TASK gives oxygen vacancy near the a-La2O3/a-SiO2 interface (at a depth of 4.6 Å in amorphous SiO2 from interface 2, 2-fold coordinated by Si) (remark: one site in one model; a metastable level in HSE06; the same calculation in HSE06 missed its lab check) a transition level above valence band of amorphous La2O3 (0/-1) of 4.51 eV and a transition level above valence band of amorphous La2O3 (-1/-2) of 4.21 eV.

DFT-r2SCAN gives oxygen vacancy near the a-La2O3/a-HfO2 interface (0.4 Å from interface 2 in a-HfO2, coordinated by 3 Hf and 1 La) (remark: one site in one model; the glass itself may hold the carrier; not converged with the cell's size; a lower structure may be missing; the same calculation in HSE06 missed its lab check) a transition level above valence band of amorphous La2O3 (+2/0) of 2.94 eV.